| compound | space group | functional | result |
|---|---|---|---|
| MgV4Pd2 | #139 | r²SCAN+rVV10 | maximum on-site magnetic moment 1.33 μB; magnetization 0.00 T; absolute DOS spin polarization at EF 0.00 %; E(lowest non-FM order) − E(FM) -58 meV per magnetic atom |
| Bi2O(SO4) | #12 | r²SCAN+rVV10 | magnetic moment 0.00 Bohr magnetons per atom |
| bismuth niobate | #143 | DD-r²SCANH with spin-orbit coupling | energy by which the lowest direct gap exceeds the band gap with the DD-r2SCANH functional 0.55 eV |
| BaFeTe3 | #2 | DFT (r2SCAN) | atomic volume 36.1 Å³ per atom |